Simulation summary

1. monoclinic GaIn2TeSe2 (Cm), 2D sheet, 1 layer: rVV10 formation energy -0.34 eV/atom
2. monoclinic ordered Zn0.2Cd0.8Se0.4Te0.6 (Cm): PBEsol formation energy -0.44 eV/atom
3. trigonal In6NiMgSr2 (P-3m1): r2SCAN formation energy -0.37 eV/atom
4. rhombohedral Cu4NiCo (R-3m): SevenNet-l3i5 (machine-learned potential) formation energy 0.48 eV/atom
5. trigonal NiTeS (P3m1): r2SCAN (remark: doubtful: it includes the strain energy of another functional's geometry) formation energy -0.26 eV/atom
6. tetragonal GaAuAgTi (P4/nmm): TM (remark: doubtful: it includes the strain energy of another functional's geometry) formation energy -0.15 eV/atom
7. In2Ga3Al3N8 (R3m): r2SCAN formation energy -0.50 eV/atom
8. orthorhombic InAlBaPo4 (I222): LDA formation energy -0.61 eV/atom
9. BaSr3Ge2As4 (P21): PBEsol+D3(BJ) formation energy -0.91 eV/atom
10. orthorhombic MoVTa (Imma): r2SCAN+SOC formation energy -0.15 eV/atom
11. monoclinic Pd5Ni3Se8 (C2/m): PBEsol formation energy -0.28 eV/atom
12. V3Mo2Ru (Cmmm): HSE06 (remark: doubtful: it includes the strain energy of another functional's geometry) formation energy -0.32 eV/atom
13. monoclinic Mo3Ta2S10 (Cm): HSE06+D3(BJ) (remark: doubtful: it includes the strain energy of another functional's geometry) formation energy -1.14 eV/atom
14. monoclinic Hg2TeO4 (P2/c): PBEsol (remark: doubtful: it includes the strain energy of another functional's geometry) formation energy -0.40 eV/atom
15. monoclinic Cd2MgSe3 (C2/m): LDA (remark: doubtful: it includes the strain energy of another functional's geometry) formation energy -0.71 eV/atom
16. GaB4AsP3Sb (P1): PBEsol formation energy -0.12 eV/atom